Q: What does revPBE+D3 give for rhombohedral CdInAlO4 in R3m?
A: The hole effective mass m_h* harmonically averaged over directions is 2.921 m₀.